First-principles data

With r²SCAN, we obtain for elpasolite Cs₂NaScF₆ a shear elastic modulus of 22 GPa and a Young's modulus E of 55 GPa. Calculations on B20 OsSi with r²SCAN yield a shear elastic modulus of 88 GPa and a Young's modulus E of 234 GPa. Calculations on L12 Ni₃Ge [Pm3̄m] with r²SCAN yield a shear elastic modulus of 99 GPa and a Young's modulus E of 256 GPa. With r²SCAN, we obtain for Ba3FeSbO7 [I4mm] a shear elastic modulus of 55 GPa and a Young's modulus E of 140 GPa.